Calculated properties

Crystal; Symmetry; System; Method; Remark; Result
monoclinic ZrO2; P21/c; Si on Zr's site next to interstitial O, charge -1, spin 1/2, about C1 symmetry, nucleus: Zr with 8 O at 2.07 to 2.40 Å, 2.26 Å from the atom with the most spin; r2SCAN on HSE06 geometries; "this charge is never the stable one; the isotropic part lacks core polarization; in a test radical the isotropic part was over 25% off the all-electron value"; ⁹¹Zr anisotropic hyperfine coupling constant b (A∥ = a + 2b) 0.38 MHz
Mg_5 on clean rutile TiO₂(110); -; most stable three-dimensional or standing geometry; r2SCAN+rVV10; depends on the slab's thickness; "r_min(Mg-Mg) within the cluster 2.93 Å; minimum distance to surface O atoms 2.01 Å; cluster-projected net spin moment, Hirshfeld scheme 0.0 Bohr magnetons; binding energy of the cluster to the surface, relative to the free cluster in the same frozen geometry (positive if bound) 10.00 eV"
InSb (F-43m) with Be on 1.56% of the In sites (2.3×10²⁰ cm⁻³); -; periodic array of neutral dopants, at the undoped r2SCAN+rVV10 lattice, no spin-orbit coupling; TASK on r2SCAN geometries; the same calculation in HSE06 missed its lab check; theoretical doping-induced change in the separation of the host-like conduction and valence band edges 0.015 eV
dehydroxylated α-quartz SiO₂(0001) with siloxane bridges; -; "etch step (*O)3SiF + HCl(g) → (*O)2SiClF + *OH (HCl breaking the Si-O back bond; once the site has reacted with 1 HF), supercell cross-section 1.44 nm²"; r2SCAN+rVV10; not checked against measurements; "energy of adsorption before reaction (negative = favourable) -0.24 eV; relative energy of the product (separated reactants = 0) 0.77 eV; product energy relative to the separated reactants at the best site found 0.16 eV"
Rh(111) (clean); -; band of the symmetric Rh-F stretch of F bonded to three Rh (one mode per cell) at the reacting site before the step F* + H* → HF (earlier: HF dissociates at a bond to H), supercell cross-section 1.0 nm²; rev-vdW-DF2; not checked against measurements; absolute IR intensity A per cell (E-field perpendicular to the surface) 7.4 km/mol
A-lanthanum sesquioxide; -; N–Si complex (N_O–Si_La), q = -2, O site (6 × La, 2.73 Å); r²SCAN; such values missed their lab check; "initial-state O 1s BE shift vs. the perfect crystal (avg. of 2 atoms, 1.9 Å from defect center) 0.18 eV; O 1s binding energy shift relative to defect-free bulk in the initial-state approximation (single atom 3.5 Å from the defect centre) -0.51 eV; O 1s binding energy shift relative to defect-free bulk in the initial-state approximation (single atom 3.6 Å from the defect centre) -0.51 eV; oxygen 1s initial-state core-level shift (CLS) in binding energy with respect to the pristine crystal, for the one atom with the lower value among 2 inequivalent types 3.8 Å from the center of the defect -0.58 eV; initial-state O 1s core-level shift (CLS, binding-energy scale) from pristine bulk for one atom in the shell 3.8 Å from the defect center, higher in value of the shell's 2 site classes -0.25 eV; O 1s binding energy shift relative to defect-free bulk in the initial-state approximation (single atom 4.2 Å from the defect centre) -0.47 eV"
β-Si3N4(0001) with 6.0 NH2 and 6.0 NH per nm²; -; "reaction N-SiH2Cl* + H → N-SiH2* + HCl (ligand's removal by a hydrogen atom; following N-H* + SiH2Cl2 → N-SiH2Cl* + HCl; the grafted Si is bonded to one NH of the surface), 1.50 nm² cell"; transition-state theory on HSE06-D3(BJ)//r2SCAN+rVV10; "not checked against measurements; a lower path may exist"; "log rate (base 10, s⁻¹ per free site) with the gas at 1 Torr as the initial state, at 100 °C -4.2; log rate (base 10, s⁻¹ per free site) with the gas at 1 Torr as the initial state, at 200 °C -2.1; log rate (base 10, s⁻¹ per free site) with the gas at 1 Torr as the initial state, at 300 °C -0.8; log rate (base 10, s⁻¹ per free site) with the gas at 1 Torr as the initial state, at 400 °C 0.1"
Si on Ga's site near the interface of amorphous Al2O3 on amorphous InGaZnO4; -; 0.3 Å into the amorphous InGaZnO4 from interface 2, at a site bonded to 5 O; HISS; "one site in one model; a metastable level in HSE06; not converged with the cell's size; the same calculation in HSE06 missed its lab check"; thermodynamic charge-state transition energy (+2/+1) measured from the valence band top of amorphous InGaZnO₄ 1.25 eV
C; Fd-3m; Ru on C's site, charge +1, spin 1/2, about D2d symmetry; PBEsol on HSE06 geometries; "another electronic state than HSE06's; not a gapped ground state in this method"; "net unpaired spin on all carbon atoms combined 0.69 electrons; net unpaired spin on all ruthenium atoms combined 0.31 electrons"
atomic Si on the Cu(110) surface; -; 1.8 Si atoms/nm², most stable site; rev-vdW-DF2; this method missed its lab check on pure metals; adsorption energy of Si w.r.t. the bulk Si chemical potential, negative if exothermic -0.27 eV
adsorbed Al(C₂H₅)Cl₂ on the Al-terminated ZrAl₃(110) slab in the D0₂₃ structure; -; -; rev-vdW-DF2; -; "shortest bond between an Al atom of the adsorbate and an Al atom of the surface 2.93 Å; nearest-neighbour Al_ads–Zr_surf distance 2.93 Å; nearest-neighbour Cl_ads–Al_surf distance 2.32 Å; Al–C bond length in the adsorbate 1.99 Å; internal C-C bond length of the adsorbate 1.53 Å; longest Al–Cl bond in the adsorbed species 2.44 Å"
F on O's site in amorphous InGaZnO4 of low density (5.53 g/cm³); -; at an O site originally bonded to Ga at 1.90 Å, Zn at 2.02 Å, In at 2.11 Å, Zn at 2.12 Å; r²SCAN; "a learned potential made the glass; not checked against measurements; one site in one model; it settled at another place or with other bonds"; Fermi level, counted upwards from the conduction band minimum, at which the ion takes two electrons and parts into a neutral O vacancy and a distant ion (charge +1) 0.61 eV
single Ta atom adsorbed at the B step edge (triangular microfacet) of Hf(0001); -; -; transition-state theory on r2SCAN+rVV10 with PBEsol's prefactor; "this method missed its lab check on barriers; the adatom is metastable, as it's lower once it enters or rearranges the surface; the slab's magnetism may be an artefact; the prefactor is assumed, and may be tenfold off; only a scale, as the barrier is under 3 kT"; kex,down per path (T = 400 °C) 1e+11 s⁻¹
monoclinic ZrO₂ (P21/c) alloyed with Ga and V at 3.12% and 3.12% of the metal sites, respectively; -; zero pressure, one Zr₃₀GaVO₆₄ SQS; r2SCAN+rVV10; -; "β angle 98.9 °; cell volume normalized per cation site 34.94 Å³"
an extra Ge atom in amorphous SiO2 with one OH group to six Si; -; charge 0, mean over cells' lowest sites; r2SCAN+rVV10 on r2SCAN geometries; "not checked against measurements; the glass is a bond-switching model"; "dissolution energy relative to bulk Ge 0.98 eV; incorporation energy relative to an isolated Ge atom -3.07 eV"
the gas-phase insertion CoCl2 + SiF2 → Co(SiClF2)Cl; -; -; PW6B95-D3(BJ)//ωB97X-D3(BJ); the same calculation in ωB97M-V missed its lab check on activation energies; ΔH≠ at T = 298 K, quartet spin surface, step 2 of 2, relative to separated reactants -87.6 kJ/mol
β-Ga₂O₃(010) with no adsorbed species; -; band of the antisymmetric deformation of CH3 bonded to N (4 modes per cell) at the reacting site after the step SiMe3(NMe2) → SiMe3* + NMe2*, supercell cross-section 1.4 nm²; r2SCAN+rVV10; "such values missed their lab check in r2SCAN+rVV10; the product may have lower forms"; "lowest harmonic frequency in the band 1484 cm-1; upper end of the band's harmonic frequency range 1507 cm-1; harmonic vibrational frequency for an electric field normal to the surface 1503 cm-1; harmonic vibrational frequency (E ∥ surface) 1497 cm-1"
gaseous IrF(CO); -; name: carbonylfluoroiridium; G0W0@ωB97X-D3(BJ)//ωB97X-D3(BJ); not checked against measurements; "electron binding energy of occupied level 7, numbered downward from the highest with degenerate levels taken together 13.7 eV; electron binding energy of occupied level 8, numbered downward from the highest with degenerate levels taken together 16.4 eV; electron binding energy of occupied level 9, numbered downward from the highest with degenerate levels taken together 17.3 eV; electron binding energy of occupied level 10, numbered downward from the highest with degenerate levels taken together 19.8 eV; electron binding energy of occupied level 11, numbered downward from the highest with degenerate levels taken together 34.2 eV; electron binding energy of occupied level 12, numbered downward from the highest with degenerate levels taken together 35.2 eV"
zinc-blende gallium monophosphide; F4̄3m, cubic; Nb-on-Ga substitution, charge +1, spin 1/2, about D2d symmetry, nucleus: Ga with 4 P at 2.35 to 2.38 Å, 3.91 Å from the atom with the most spin, mean of 8 alike; PBEsol on HSE06 geometries; the isotropic part lacks core polarization; "Fermi contact term for ⁶⁹Ga 107 MHz; Ga-69 dipolar hyperfine constant A_dip (A∥ = A_iso + 2A_dip) 4.44 MHz"
SiFI* → SiI* + F* on the Mo/Si-terminated (110) surface of tetragonal MoSi₂; -; -; optB88-vdW//rev-vdW-DF2; not checked against measurements; reaction energy E_rxn, non-interacting separate adsorbates 0.20 eV
aqueous complexation of the [Fe(C₂H₄NO₂)(H₂O)₄]⁺ cation by the C₂H₄NO₂⁻ anion to produce [Fe(C₂H₄NO₂)₂(H₂O)₂] + 2 H₂O; -; ligand, in any protonation state: glycinate; r2SCAN-D4/SMD//B3LYP-D4 with 12 explicit outer waters; "the same calculation in ωB97M-V/SMD missed its lab check; the method's mean absolute error on like measurements is 2.9 log units; a structure keeps a stray imaginary mode"; base-10 logarithm of the binding constant K at 25 °C 7.1
PdSi (palladium monosilicide); Pnma, orthorhombic; freestanding 1.38-nm-thick (010)-oriented thin film, number of atomic layers N = 8; PBEsol on rescaled r2SCAN geometries; this method missed its lab check on elements' work functions; workfunction ϕ 4.71 eV
periclase (magnesium monoxide); -; Ga–Na complex (Ga_Mg–Na_Mg), charge -1, spin 1/2, about C2v symmetry, nucleus: Mg with 6 O at 2.03 to 2.12 Å, 4.31 Å from the atom with the most spin, mean of 2 alike; r2SCAN on HSE06 geometries; "this charge is never the stable one; the isotropic part lacks core polarization"; "isotropic hyperfine constant a(²⁵Mg) -7.43 MHz; axial component b of the ²⁵Mg hyperfine tensor (A∥ = A_iso + 2b) -0.33 MHz"
monolayer of MoS2, then modified (added Cl: 2.9 per nm²); -; recoil ejection of Cl from the surface, kick along the outward normal to the Cl atom, which has 2 Cl-Mo bonds to the surface and lies 4.29 Å below the highest atom, 1.40 nm² cell at 0 K; RPBE on r2SCAN geometries; not checked against measurements; single-point removal energy of neutral Cl with no geometry optimization 2.80 eV